transition-state theory on r²SCAN+rVV10 run on model native oxide of W: a-WO₃, 4.1 OH nm⁻², reaction H2 → H* + H*, lateral cell area 1.46 nm², under 10 Pa of gas (remark: this method missed its lab check on barriers; one patch of a glass that a learned potential made; with estimated vibrations) finished: lg(A/s⁻¹) for the forward reaction of the adsorbed reactant, T = 250 °C = 12.3, base-10 logarithm of the unimolecular rate constant from the adsorbed state in s⁻¹ at 250 °C = -4.2
transition-state theory on r²SCAN+rVV10 run on pristine Cu(111), reaction Ti(NMe2)4 → Ti(NMe2)3* + NMe2* (Ti(NMe2)4 = tetrakis(dimethylamido)titanium), lateral cell area 0.88 nm², under 10 Pa of gas (remark: this method missed its lab check on sticking probabilities; crowded by its periodic images) finished: lg(A/s⁻¹) for the forward reaction of the adsorbed reactant, T = 250 °C = 12.2, base-10 logarithm of the unimolecular rate constant from the adsorbed state in s⁻¹ at 250 °C = 5.9
transition-state theory on r²SCAN+rVV10 run on amorphous TiO₂ with 4.1 OH/nm², reaction O-H* + Hf(MeCp)2Me2 → O-Hf(MeCp)Me2* + MeCpH (Hf(MeCp)2Me2 = dimethylbis(methylcyclopentadienyl)hafnium), lateral cell area 1.46 nm², under 10 Pa of gas (remark: this method missed its lab check on sticking probabilities; an upper limit; one patch of a glass that a learned potential made; with estimated vibrations) finished: lg(A/s⁻¹) for the forward reaction of the adsorbed reactant, T = 250 °C = 11.8, base-10 logarithm of the unimolecular rate constant from the adsorbed state in s⁻¹ at 250 °C = 2.8
transition-state theory on r²SCAN+rVV10 run on pristine Ru(0001), reaction HfCp(NMe2)3 → Hf(C5H5)(NMe2)2* + NMe2* (HfCp(NMe2)3 = (cyclopentadienyl)tris(dimethylamido)hafnium) at a full inhibitor layer of acetylacetone (enol) (bound by Hacac → C5H7O2* + ½ H2; 2.5 per nm²), lateral cell area 1.57 nm², under 10 Pa of gas (remark: not checked against measurements; an unconfirmed saddle; the inhibitors move aside, over an unknown barrier; with estimated vibrations) finished: lg(A/s⁻¹) for the forward reaction of the adsorbed reactant, T = 250 °C = 8.4, base-10 logarithm of the unimolecular rate constant from the adsorbed state in s⁻¹ at 250 °C = -15.9
transition-state theory on r²SCAN+rVV10 run on amorphous Al₂O₃ with 7.2 OH/nm², reaction SiH3Cl → SiH3* + Cl*, lateral cell area 1.11 nm², under 10 Pa of gas (remark: this method missed its lab check on sticking probabilities; a lower path may exist; includes a surface proton's move; one patch of a glass that a learned potential made; the slab has a lower form; with estimated vibrations) finished: lg(A/s⁻¹) for the forward reaction of the adsorbed reactant, T = 250 °C = 12.5, base-10 logarithm of the unimolecular rate constant from the adsorbed state in s⁻¹ at 250 °C = 0.6
transition-state theory on r²SCAN+rVV10 run on bare W(110), reaction [CHO2]* + HfCl4 → Cl* + [CHO2]HfCl3* at a full inhibitor layer of HCOOH (bound by HCOOH → CHO2* + ½ H2; 7.4 per nm²), 1.48 nm² cell, gas at 10 Pa (remark: not checked against measurements; from a constrained structure, not a true saddle; with estimated vibrations) finished: lg(A/s⁻¹) for the forward reaction of the adsorbed reactant, T = 250 °C = 13.1, base-10 logarithm of the unimolecular rate constant from the adsorbed state in s⁻¹ at 250 °C = -7.9
transition-state theory on r²SCAN+rVV10 run on amorphous Ta₂O₅ with 4.7 OH/nm², reaction [C2H3O2]* + MoCl5 → Cl* + [C2H3O2]MoCl4* at a full inhibitor layer of acetic acid (bound by AcOH + OH* → C2H3O2* + H2O; 3.9 per nm²), less one molecule per cell,, lateral cell area 1.27 nm², under 10 Pa of gas (remark: not checked against measurements; a higher saddle may lie on the way; an unconfirmed saddle; one patch of a glass that a learned potential made; other bonds change too; the slab has a lower form; with estimated vibrations) finished: lg(A/s⁻¹) for the forward reaction of the adsorbed reactant, T = 400 °C = 13.2, base-10 logarithm of the unimolecular rate constant from the adsorbed state in s⁻¹ at 400 °C = 8.3
transition-state theory on r²SCAN+rVV10 run on a-Si₃N₄ slab terminated by NH₂ (4.3 nm⁻²) and NH (4.3 nm⁻²), reaction N-H* + Si(nBu)(OH)3 → N-Si(nBu)(OH)2* + H2O (Si(nBu)(OH)3 = butyltrihydroxysilane), lateral cell area 1.16 nm², under 10 Pa of gas (remark: this method missed its lab check on sticking probabilities; its edge-sharing tetrahedra may be unusually reactive; one patch of a glass that a learned potential made; the slab has a lower form; with estimated vibrations) finished: lg(A/s⁻¹) for the forward reaction of the adsorbed reactant, T = 250 °C = 12.3, base-10 logarithm of the unimolecular rate constant from the adsorbed state in s⁻¹ at 250 °C = -2.7
transition-state theory on r²SCAN+rVV10 run on amorphous SiO₂ with 4.1 OH/nm², reaction O-H* + AlMe2(OiPr) → O-AlMe(OiPr)* + CH4 (AlMe2(OiPr) = isopropoxodimethylaluminium) at a full inhibitor layer of bis(dimethylamino)dimethylsilane (bound by SiMe2(NMe2)2 + H* → SiC4H12N* + C2H7N; 2.1 per nm²), lateral cell area 1.45 nm², under 10 Pa of gas (remark: not checked against measurements; one patch of a glass that a learned potential made; the slab has a lower form; with estimated vibrations) finished: lg(A/s⁻¹) for the forward reaction of the adsorbed reactant, T = 250 °C = 13.9, base-10 logarithm of the unimolecular rate constant from the adsorbed state in s⁻¹ at 250 °C = 1.6
transition-state theory on r²SCAN+rVV10 run on pristine Co(0001), reaction Hf(NMe2)4 → Hf(NMe2)3* + NMe2* (Hf(NMe2)4 = tetrakis(dimethylamido)hafnium) at a full inhibitor layer of (dimethylamino)trimethylsilane (bound by SiMe3(NMe2) → SiC5H14N* + ½ H2; 2.0 per nm²), lateral cell area 1.47 nm², under 10 Pa of gas (remark: not checked against measurements; a structure isn't fully relaxed; from a constrained structure, not a true saddle; the inhibitors move aside, over an unknown barrier; with estimated vibrations) finished: lg(A/s⁻¹) for the forward reaction of the adsorbed reactant, T = 250 °C = 9.9, base-10 logarithm of the unimolecular rate constant from the adsorbed state in s⁻¹ at 250 °C = -13.1
transition-state theory on r²SCAN+rVV10 run on amorphous HfO₂ with 6.7 OH/nm², reaction [C2H3O2]* + HfCp(NMe2)3 → NMe2* + [C2H3O2]Hf(C5H5)(NMe2)2* (HfCp(NMe2)3 = (cyclopentadienyl)tris(dimethylamido)hafnium) at a full inhibitor layer of acetic acid (bound by AcOH + OH* → C2H3O2* + H2O; 6.7 per nm²), less one molecule per cell,, lateral cell area 1.19 nm², under 10 Pa of gas (remark: not checked against measurements; one patch of a glass that a learned potential made; with estimated vibrations) finished: lg(A/s⁻¹) for the forward reaction of the adsorbed reactant, T = 250 °C = 8.1, base-10 logarithm of the unimolecular rate constant from the adsorbed state in s⁻¹ at 250 °C = -15.2
transition-state theory on r²SCAN+rVV10 run on Si(100) (2×1) reconstructed surface with every dimer atom capped by one H, reaction Si-H* + aniline → Si-NHPh* + H2, lateral cell area 1.18 nm², under 10 Pa of gas (remark: this method missed its lab check on sticking probabilities; a lower path may exist; with estimated vibrations) finished: lg(A/s⁻¹) for the forward reaction of the adsorbed reactant, T = 250 °C = 11.2, base-10 logarithm of the unimolecular rate constant from the adsorbed state in s⁻¹ at 250 °C = -5.1
transition-state theory on r²SCAN+rVV10 run on pristine Mo(110), reaction triazole → C2H2N3* + H* (by C-H scission; triazole = 1,2,4-triazole), lateral cell area 1.12 nm², under 10 Pa of gas (remark: this method missed its lab check on sticking probabilities; with estimated vibrations) finished: lg(A/s⁻¹) for the forward reaction of the adsorbed reactant, T = 250 °C = 13.3, base-10 logarithm of the unimolecular rate constant from the adsorbed state in s⁻¹ at 250 °C = 5.6
transition-state theory on r²SCAN+rVV10 run on pristine TiN(100), reaction RuCp2 → C10H9Ru* + H* (by C-H scission, on the surface's metal atoms; RuCp2 = bis(cyclopentadienyl)ruthenium) at a full inhibitor layer of butylphosphonic acid (bound by BuPO3H2 → PC4H10O3* + ½ H2; 5.6 per nm²), lateral cell area 1.78 nm², under 10 Pa of gas (remark: not checked against measurements; a surface atom is drawn up, over an unknown barrier; from a constrained structure, not a true saddle; its electronic state is in doubt; with estimated vibrations) finished: lg(A/s⁻¹) for the forward reaction of the adsorbed reactant, T = 250 °C = 12.8, base-10 logarithm of the unimolecular rate constant from the adsorbed state in s⁻¹ at 250 °C = -91.7
transition-state theory on r²SCAN+rVV10 run on pristine Pt(111), reaction MoCl5 → MoCl4* + Cl* at a full inhibitor layer of acetic acid (bound by AcOH → C2H3O2* + ½ H2; 7.2 per nm²), less one molecule per cell,, lateral cell area 1.67 nm², under 10 Pa of gas (remark: not checked against measurements; each molecule is taken to wait as the bound ion; the adsorbed precursor is ionized, so this holds only at about one per cell; the inhibitors move aside, over an unknown barrier; with estimated vibrations) finished: lg(A/s⁻¹) for the forward reaction of the adsorbed reactant, T = 400 °C = 11.9, base-10 logarithm of the unimolecular rate constant from the adsorbed state in s⁻¹ at 400 °C = 1.3
transition-state theory on r²SCAN+rVV10 run on Cu₂O(100) with a bridging OH density of 5.6 nm⁻², as a model of the native oxide on Cu, reaction O-H* + HfCp(OMe)3 → O-Hf(OMe)3* + CpH (HfCp(OMe)3 = (cyclopentadienyl)trimethoxohafnium), lateral cell area 1.43 nm², under 10 Pa of gas (remark: this method missed its lab check on sticking probabilities; with estimated vibrations) finished: lg(A/s⁻¹) for the forward reaction of the adsorbed reactant, T = 250 °C = 13.4, base-10 logarithm of the unimolecular rate constant from the adsorbed state in s⁻¹ at 250 °C = 5.4
transition-state theory on r²SCAN+rVV10 run on hydroxylated m-ZrO₂(1̄11) with 4.5 bridging OH/nm², reaction Ru(EtCp)(NC4H4) → Ru(NC4H4)* + EtCp* (Ru(EtCp)(NC4H4) = (ethylcyclopentadienyl)(pyrrolyl)ruthenium), lateral cell area 1.33 nm², under 10 Pa of gas (remark: this method missed its lab check on sticking probabilities; with estimated vibrations) finished: lg(A/s⁻¹) for the forward reaction of the adsorbed reactant, T = 250 °C = 14.1, base-10 logarithm of the unimolecular rate constant from the adsorbed state in s⁻¹ at 250 °C = -14.2